First-principles data

With r2SCAN with HSE06 band edges, we obtain for iron at an interstitial site in ordered In0.25Al0.75P (P-43m) (chemically ordered alloy) (remark: a lower state may be missing; a charge may not be stable) an upper limit of the stable charge-state range of 3 e. Calculations on Ca on Al's site in GaAl3P4 (P-43m) (an ordered alloy) with DD-RSH-CAM (remark: a lower state may be missing; a charge may not be stable; a further charge may be stable; this method missed its lab check) yield an upper limit of the stable charge-state range of 1 e. With DD-RSH-CAM, we obtain for germanium substituting for aluminum in ordered AlSb0.5As0.5 (P-4m2) (chemically ordered alloy) (remark: a further charge may be stable; this method missed its lab check) an upper limit of the stable charge-state range of 1 e and a minimum stable charge state of 0.00 e. With r2SCAN with HSE06 band edges, we obtain for carbon substituting for arsenic in ordered In0.25Al0.75As (P-43m) (chemically ordered alloy) (remark: this method missed its lab check) an upper limit of the stable charge-state range of 0.00 e and a minimum stable charge state of -1 e. Calculations on platinum substituting for germanium in ordered GeSe0.75S0.25 (P-1) (ordered alloy, Wyckoff position 2i with 1 S and 2 Se neighbors at an average distance of 2.53 Å) with DD-RSH-CAM (remark: a charge may not be stable) yield an upper limit of the stable charge-state range of 1 e. With HSE06, we obtain for vanadium substituting for cadmium in hawleyite (cadmium sulphide) (remark: this method missed its lab check) an upper limit of the stable charge-state range of 1 e and a minimum stable charge state of 0.00 e. Calculations on barium substituting for antimony in stibnite (antimony sulfide) (Wyckoff position 4c, coordinated by 6 S at an average distance of 2.84 Å) with r2SCAN+rVV10 with HSE06 band edges (remark: this method missed its lab check) yield an upper limit of the stable charge-state range of 1 e and a minimum stable charge state of -1 e. With HSE06, we obtain for Pd on B's site in zinc-blende BP (F-43m) (remark: a charge may not be stable) an upper limit of the stable charge-state range of 2 e.